## In3S8SiTl3 in Cc, carriers: holes
HSE06 with spin-orbit coupling where it matters, at 300 K results
hole density-of-states effective mass (HSE06): 1.26 m0

## Be2SeS in P63mc, carriers: holes
HSE06 with spin-orbit coupling where it matters, at 300 K results
hole density-of-states effective mass (HSE06): 0.54 m0

## Cu2BeSnSe4 in I-4
HSE06 with spin-orbit coupling where it matters, at 300 K results
hole density-of-states effective mass (HSE06): 0.92 m0

## CdBeTe2 in P3m1
HSE06 with spin-orbit coupling where it matters, at 300 K results
hole density-of-states effective mass (HSE06): 0.51 m0

## cubic antiperovskite BiNSr3
HSE06 with spin-orbit coupling where it matters, at 300 K results
hole density-of-states effective mass (HSE06): 0.26 m0

## ordered In0.5Al0.5N in Pna21
HSE06 with spin-orbit coupling where it matters, at 300 K results
hole density-of-states effective mass (HSE06): 2.49 m0

## BiISr2 in R-3m
HSE06 with spin-orbit coupling where it matters, at 300 K results
hole density-of-states effective mass (HSE06): 0.42 m0

## AgAuGeRaS4 in C2, carriers: holes
HSE06 with spin-orbit coupling where it matters, at 300 K results
hole density-of-states effective mass (HSE06): 0.51 m0

## Cl3GeTl in P212121
HSE06 with spin-orbit coupling where it matters, at 300 K results
hole density-of-states effective mass (HSE06): 1.49 m0

## chalcopyrite copper aluminum ditelluride
HSE06 with spin-orbit coupling where it matters, at 300 K results
hole density-of-states effective mass (HSE06): 0.52 m0

## MgBeTe2 in I-42d
HSE06 with spin-orbit coupling where it matters, at 300 K results
hole density-of-states effective mass (HSE06): 0.65 m0

## gallium(III) sulfide in Imm2
HSE06 with spin-orbit coupling where it matters, at 300 K results
hole density-of-states effective mass (HSE06): 1.84 m0

## Al2P2SZn in P3m1
hybrid DFT (HSE06) results
hole density-of-states effective mass (HSE06): 1.07 m0
valence-band Nv*K* at the HSE06 level: 1.6
smallest eigenvalue of the HSE06 hole effective mass tensor: 0.57 m0
HSE06 hole effective mass along the heaviest direction: 3.31 m0
smallest HSE06 direct gap between the top two valence bands near the band edge: 0.04 eV
assured hole complexity factor calculated with the HSE06 hybrid functional: 1.6

## CdBeSe2 in Pna21
HSE06 with spin-orbit coupling where it matters, at 300 K results
hole density-of-states effective mass (HSE06): 0.67 m0

## Cl6Ge2H4NTl in Pc, carriers: holes
HSE06 with spin-orbit coupling where it matters, at 300 K results
hole density-of-states effective mass (HSE06): 0.60 m0

## Ag2Al6AsP3S4 in P2/m
HSE06 with spin-orbit coupling where it matters, at 300 K results
hole density-of-states effective mass (HSE06): 1.00 m0

## ordered Ga0.875Al0.125Sb in F-43m
HSE06 with spin-orbit coupling where it matters, at 300 K results
hole density-of-states effective mass (HSE06): 0.44 m0